SnGe (space group Fmmm), (100) surface, 5.5 Å film by MS2 (remark: doubtful: it includes the strain energy of another functional's geometry) → specific surface energy 0.56 J/m²
indium monobismuthide (InBi) (space group F4̄3m, #216), (110) face, 14.5 Å film by GGA-PBE → average nearest-neighbor distance ⟨d_NN⟩ 2.953 Å, slab thickness between the outermost nuclei 12.75 Å, smallest interatomic separation 2.941 Å